First-principles data

At the r2SCAN+rVV10 level, a freestanding ZrO2 membrane with (010) faces and 6 cation layers, derived from the monoclinic P21/c polymorph (27 Å² surface cell, 1 O swapped for NH on each of the top and bottom faces) (remark: not checked against measurements; sensitive to the arrangement of H; the k-mesh can miss a band edge) shows an E_vac − E_VBM averaged over both surfaces of 6.38 eV, an E_vac − E_CBM averaged over both faces of 3.03 eV and a calculated electronic band gap (counting any surface states) of 3.35 eV. At the one-shot HSE06 on r2SCAN+rVV10 orbitals and geometries level, a free-standing (110) slab of tetragonal (P42/nmc) HfO2 with 6 cation layers (hkl in the 3.6 × 3.6 × 5.2 Å cell setting, 1 HCl/26 Å² adsorbed on each face) (remark: not checked against measurements; the film left that phase as it relaxed, and what it became depends on the search; sensitive to the arrangement of H; the k-mesh can miss a band edge) shows an E_vac − E_VBM averaged over both surfaces of 8.41 eV, an E_vac − E_CBM averaged over both faces of 3.10 eV and a calculated electronic band gap (counting any surface states) of 5.31 eV. At the r2SCAN+rVV10 level, a free-standing (001) film of 6 cation layers cut from polar orthorhombic (Pca21) Hf0.5Zr0.5O2 (polar axis c, Hf and Zr in alternate planes, with 2 HF taken up on each face per 26 Å² cell, faces named by its polarization as cut) (remark: not checked against measurements; the film left that phase as it relaxed, and what it became depends on the search; sensitive to the arrangement of H; the k-mesh can miss a band edge) shows an ionization energy at the positive polar face of 6.57 eV, an ionization potential of the negatively polarized surface of 6.57 eV, an electron affinity of the positive polar surface of 2.06 eV, an electron affinity χ of the negatively poled surface of 2.06 eV and a calculated electronic band gap (counting any surface states) of 4.51 eV. According to r2SCAN+rVV10, a free-standing (101) film of 4 cation layers cut from anatase (I41/amd) TiO2 (2×1 cell, with 1 H2O taken up on each face per 39 Å² cell) (remark: the same calculation in HSE06 missed its lab check; sensitive to the arrangement of H; the k-mesh can miss a band edge) has an IP (bulk VBM, average of both sides) of 7.19 eV.